First-principles data

Within r2SCAN ΔSCF on r2SCAN+rVV10 geometries, a surface O atom (bonded to Si, and to Sn of the adsorbate; 0.4 Å below the adsorbate-free surface's top heavy atom) beside the adsorbed product of the step O-Sn(NMe2)3* + O3 → O-Sn(NMe2)2(NMeCH2-OOOH)* (earlier: Sn(NMe2)4 binds at O-H and loses NMe2 as HNMe2) on α-cristobalite SiO2(101) with 4.9 single silanols per nm² (coverage 0.61 per nm²) (remark: its lab check passed, but had no case like this; the product may have lower forms) is found to have an O 1s core-level binding energy (CLBE, from the surface's pre-adsorption vacuum level, aligned to one measured peak) of 536.97 eV, an O 1s chemical shift referenced to the substrate's own O 1s line of -1.01 eV, an O 1s BE shift from the substrate line (initial-state part only) of -0.33 eV and a ΔBE_final(O 1s) vs. substrate peak of -0.68 eV.
A surface O atom (bonded to Hf, and to Si of the adsorbate; 0.1 Å above the adsorbate-free surface's top heavy atom) beside reacted Si(nPr)Cl3 (split into C3H7Cl2Si (on Hf and O) and Cl (on Hf)) on hydroxylated monoclinic HfO2(-111), with 2.3 terminal OH and 2.3 bridging OH per nm² (coverage 0.76 per nm²) was studied in PBEsol ΔSCF on r2SCAN+rVV10 geometries (remark: its lab check passed, but had no case like this; other products may be lower), where its O 1s core-level binding energy (CLBE, from the surface's pre-adsorption vacuum level, aligned to one measured peak) equals 535.97 eV and its O 1s chemical shift referenced to the substrate's own O 1s line equals 0.62 eV.
An O atom (bonded to C, and to Al of the surface) of intact adsorbed HCHO on amorphous Al2O3 with a surface OH density of 7.2 nm⁻² (surface concentration Γ = 0.90 nm⁻²) was studied in r2SCAN ΔSCF on r2SCAN+rVV10 geometries (remark: one small patch, and a learned potential made the glass; the surface is metastable, as it has a lower form; at best metastable, as a reacted form is lower; less sure, as electrons probably drifted into a level that the hole pulls down), where its O 1s core-level binding energy (CLBE, from the surface's pre-adsorption vacuum level, aligned to one measured peak) equals 539.37 eV, its O 1s chemical shift referenced to the substrate's own O 1s line equals 3.34 eV and its ΔBE_final(O 1s) vs. substrate peak equals 0.40 eV.
Within PBEsol ΔSCF on r2SCAN+rVV10 geometries, a surface O atom (bonded to H and Ga, and to Ta of the adsorbate; donating an H bond to O; 0.5 Å below the adsorbate-free surface's top heavy atom) beside intact adsorbed Ta(NMe2)5 on amorphous InGaZnO4 with a surface OH density of 6.9 nm⁻² (surface concentration Γ = 0.86 nm⁻²) (remark: its lab check passed, but had no case like this; one small patch, and a learned potential made the glass; the surface is metastable, as it has a lower form; at best metastable, as a reacted form is lower) is found to have an O 1s core-level binding energy (CLBE, from the surface's pre-adsorption vacuum level, aligned to one measured peak) of 536.13 eV and an O 1s chemical shift referenced to the substrate's own O 1s line of 1.49 eV.
A surface O atom (bonded to 3 Zr; 1.7 Å below the surface's top heavy atom; one of 4 alike) of clean m-ZrO2(001) was studied in PBEsol ΔSCF on r2SCAN+rVV10 geometries (remark: its lab check passed, but had no case like this; the surface is metastable, as it has a lower form), where its EB(O 1s) (E_vac = 0, calibrated to one experimental line) equals 536.11 eV and its O 1s chemical shift referenced to the substrate's own O 1s line equals 0.29 eV.
Within RPBE ΔSCF on r2SCAN+rVV10 geometries, an O atom (in Cl3MoO; bonded to Mo, and to Ru of the surface) of the adsorbed product of the step MoOCl4 → MoOCl3* + Cl* on clean Ru(0001) (surface concentration Γ = 0.99 nm⁻²) (remark: its lab check passed, but had no case like this; the product may have lower forms) is found to have an EB(O 1s) (EF = 0, calibrated to one experimental line) of 529.96 eV.
An O atom (in C5H8O2; bonded to H and C; accepting an H bond from N, donating an H bond to O) of reacted acetylacetone (enol) (inserted into a surface Si-Si bond) on Si(100)-(2×1), with one NH2 and one H on each dimer, and every NH2 on the same side of the row (coverage 0.85 per nm²) was studied in r2SCAN ΔSCF on r2SCAN+rVV10 geometries (remark: other products may be lower), where its O 1s core-level binding energy (CLBE, from the surface's pre-adsorption vacuum level, aligned to one measured peak) equals 537.19 eV.